Simulation summary

compound & space group & theory & remark & bulk modulus [GPa] \\
\hline
RuCu₄Ni₄ intermetallic & I4/mmm, no. 139 & MACE-MPA-0 (machine-learned potential) & - & 168 \\
Ni₃Ag₅ intermetallic & Cmmm, no. 65 & r²SCAN & - & 128 \\
TaFe4Al3 & P4/mmm & PBEsol & - & 205 \\
MoPt₂Ge₃ (molybdenum platinum germanide) & Pmc2₁, no. 26 & PET-MAD-S 1.6 (machine-learned potential) & - & 156 \\
CrZn4Ir4 & Cm & SevenNet-0 (machine-learned potential) & - & 156 \\
SrBaNaO₆At & F4̄3m, no. 216 & PBEsol & - & 83 \\
Sr₃Ca₄ intermetallic & I4/mmm, no. 139 & PET-MAD-S 1.6 (machine-learned potential) & doubtful: it relaxed to a cell whose proportions differ from the given one's by over 8% & 15 \\
Ag₂MgSiSe₄ & I4̄2m, no. 121 & SevenNet-l3i5 (machine-learned potential) & - & 49 \\
Cd₃Mg₂Se₂Te₃ & Imm2, no. 44 & PBEsol & - & 43 \\
Al₃Au₂PtTiZrHf & Pm, no. 6 & PET-OMAD-S (machine-learned potential) & - & 141 \\
Ag₃Cu₂ intermetallic & P4/mmm, no. 123 & PBEsol & - & 134 \\
Co₅Pd₂Ni intermetallic & R3m, no. 160 & EAM (force field) & - & 171 \\
Pt₁₀Mn₂AsP & I4/mmm, no. 139 & r²SCAN & - & 219 \\
Ir₃InAl₂ intermetallic & P4/mmm, no. 123 & PBEsol & - & 225 \\
Ga₂Ag₂STe₃ & C2, no. 5 & r²SCAN & - & 50 \\
Ge₉C & Cm, no. 8 & PET-OMAD-S (machine-learned potential) & - & 76 \\